Calculated properties

1. gaseous Zr(NH2)2, name: diamidozirconium: CCSD(T)//ωB97X-D3(BJ) (remark: not checked against measurements; a ground state's spin is unsure) adiabatic ionization energy 6.04 eV, vertical electron affinity 0.49 eV, adiabatic electron affinity 0.62 eV
2. rhombohedral nickel carbide, r2SCAN lattice parameters and atomic positions: HSE06 + Boltzmann transport with a constant relaxation time (remark: the same calculation in r2SCAN missed its lab check on Hall coefficients for a constant mean free path) ordinary weak-field Hall coefficient at 295 K (negative if electron-like) (field along a) 0.724 ×10⁻¹⁰ m³/C, ordinary weak-field Hall coefficient at 295 K (negative if electron-like) (field along c) 1.84 ×10⁻¹⁰ m³/C, ordinary weak-field Hall coefficient at 295 K (negative if electron-like) (averaged over directions) 1.09 ×10⁻¹⁰ m³/C
3. gaseous SiCl2(OSiMe3), name: dichloro(trimethylsiloxo)silicon: binary-encounter-Bethe (BEB) theory on Hartree-Fock orbitals with an ωB97M-V threshold (remark: not checked against measurements) peak total electron-impact ionization cross section 21.1 Å², electron energy at the peak of the ionization cross section 74 eV
4. Ru(C6H6)(chd) adsorbed on Al-terminated RuAl(100), chd: 1,3-cyclohexadiene: r2SCAN+rVV10//rev-vdW-DF2 (remark: the same calculation in rev-vdW-DF2 missed its lab check on binding energies) harmonic free energy of adsorption at 10 Pa (200 °C) 0.66 eV, harmonic free energy of adsorption at 10 Pa (300 °C) 0.92 eV, harmonic free energy of adsorption at 10 Pa (400 °C) 1.19 eV
5. second transition state in the aqueous cleavage of the Si-Si bond of Si(OH)3-SiH3 (a cluster model of silicon) by HF, 1 further explicit water, etchant at 1 mol/L, associative path; at this point: Si-Si breaks and H transfer: ωB97M-V/SMD//B3LYP-D4 Si-Si Wiberg bond order (bond to the leaving group) 0.17, intrinsic atomic orbital charge on the central Si 1.96 e, intrinsic atomic orbital charge on the leaving Si -0.29 e
6. perovskite-phase SrTiO3 with 1 aluminum and 1 tantalum co-substituted for titanium in every 4 formula units, stress-free P4/m cell, most stable atomic arrangement found: GGA-PBEsol (remark: not checked against measurements) lowest zone-center optical phonon (20-atom cell, no LO-TO splitting) 67 cm-1, highest zone-center optical phonon (20-atom cell, no LO-TO splitting) 854 cm-1
7. a-SiN:H with 20 at.% H (Si44N62H26 model), reaction Si-N + H2 → Si-H + H-N of one molecule with one Si-N bond, single 1.88 Å bond picked for low TS energy, attacked Si 4-fold coordinated by N, leaving N 3-fold coordinated by Si with its other bonds at 119° and 129° to this one: r2SCAN+rVV10 (remark: barely checked against measurements; the glass is a bond-switching model; probably about 0.2 eV too low, to judge by coupled cluster on molecules) activation barrier (from the molecule's lowest state beside the bond) 1.01 eV
8. methylated a-SiO2 representing SiOCH, with surface densities of 2.8 nm⁻² for Si-CH3 and 1.4 nm⁻² for OH, tricarbonyl(trimethylenemethane)ruthenium adsorbed on a full inhibitor layer of tris(dimethylamino)(methyl)silane (bound by SiMe(NMe2)3 + H* → SiC5H15N2* + C2H7N; 0.7 per nm²), supercell area of 1.45 nm²: HSE06-D3(BJ)//r2SCAN+rVV10 (remark: not checked against measurements; one patch of a glass that a learned potential made; the slab may have a lower form) molecular adsorption energy (negative if bound) -0.63 eV
9. the asymmetric 41.0° grain boundary (1 -11 7)/(3 -3 1) (Σ57) in fcc Rh: r²SCAN excess volume per area 0.34 Å, shortest Rh-Rh distance 2.35 Å
10. clean (0001) face of Al2O3 in the alpha phase, Cl atom (bonded to Ti) of intact adsorbed TiCl4, adsorbate coverage of 0.73 per nm²: r2SCAN ΔSCF on r2SCAN+rVV10 geometries (remark: its lab check passed, but had no case like this; partly dissociated, with a bond stretched by over 18%) core-level Cl 2p3/2 binding energy (from the vacuum level of the adsorbate-free surface, calibrated to one measured line) 203.36 eV
11. IGZO (P2/m, monoclinic), N(O) center, cation-ordered structure, O site coordinated by 2 Ga + 2 Zn, average distance 1.99 Å, total magnetic moment 1 μB for q = +2 and 2 μB for q = +1, metastable configuration for q = +1: DD-r2SCAN (remark: one charge is never the lowest (negative U)) mass-weighted displacement ΔQ between the charge states (+2/+1) 3.79 amu^½ Å, largest displacement of an atom between the charge states (+2/+1) 0.20 Å
12. gaseous GeH2Cl⁻, singlet, anion of: chlorogermyl radical: ωB97X-D3(BJ) harmonic wavenumber (mode 1 of 6 in ascending order) 289 cm-1, harmonic wavenumber (mode 2 of 6 in ascending order) 637 cm-1, harmonic wavenumber (mode 3 of 6 in ascending order) 677 cm-1, harmonic wavenumber (mode 4 of 6 in ascending order) 911 cm-1, harmonic wavenumber (mode 5 of 6 in ascending order) 1820 cm-1, harmonic wavenumber (mode 6 of 6 in ascending order) 1822 cm-1
13. CH4 on clean β-Si3N4(0001), intact molecule, surface coverage 0.67 nm^-2: r2SCAN+rVV10 (remark: the surface is metastable, as it has a lower form; at best metastable, as a reacted form is lower in r2SCAN+rVV10) deformation energy of the surface 0.14 eV, deformation energy of the adsorbate 0.16 eV, interaction energy of the deformed adsorbate and surface -0.70 eV, nonlocal dispersion term of the adsorption energy -0.15 eV, zero-point energy change on adsorption 0.05 eV, highest harmonic wavenumber of the adsorbate 3180 cm-1
14. bare Cu2O(111), surface Cu atom (bonded to O, and to Cl of the adsorbate; 0.7 Å below the adsorbate-free surface's top heavy atom; one of 3 alike) beside the adsorbed product of the step HfCl4 → HfCl3* + Cl*, coverage 0.81 per nm²: HSE06 ΔSCF on r2SCAN+rVV10 geometries (remark: its lab check passed, but had no case like this; another termination may be more stable; the surface is metastable, as it has a lower form; its calibration, in a metal, may not carry over; the product may have lower forms; less sure, as electrons probably drifted into a level that the hole pulls down; less sure for a transition metal in a compound) core-level Cu 2p3/2 binding energy (from the vacuum level of the adsorbate-free surface, calibrated to one measured line) 937.36 eV
15. hcp Ru(0001) with one adsorbed S atom per cell, 101 Å² surface cell: r²SCAN mean Ru-S bond length between added atoms and the substrate 2.30 Å
16. gaseous Mn(CO)2, name: dicarbonylmanganese: CCSD(T)//ωB97X-D3(BJ) (remark: not checked against measurements; a ground state's spin is unsure; spin-contaminated) anion vertical detachment energy 0.66 eV